DFT results

Calculations on the etch step (*NH)2(*O)SiF + HF(g) + HF(g) → (*NH)(*O)SiF2···*NH2 + HF(g) (HF adding across the Si-N back bond, with a second HF as the proton's relay; NH in place of two of the site's O neighbours) on OH-covered SiO2 (101) surface (α-cristobalite model) with 4.9 (Si-O)3Si-OH groups per nm² (1.63 nm² supercell) with r²SCAN+rVV10 yield a length of the new Si-F bond in the product of 1.68 Å and a length of the new N-H bond in the product of 1.02 Å.
With r²SCAN+rVV10, we obtain for the etch step (*Ge)(*Si)SiF2 + F2(g) → (*Ge)SiF3 + *SiF (F2 breaking the Si-Si back bond; once the site has reacted with 1 F2; Ge in place of one of the site's Si neighbours) on Si(100)(2×1) with two F atoms per dimer (one on each Si) (cell area 1.18 nm²) a length of the new Si-F bond in the product (shorter of two) of 1.59 Å and a length of the new Si-F bond in the product (longer of two) of 1.65 Å.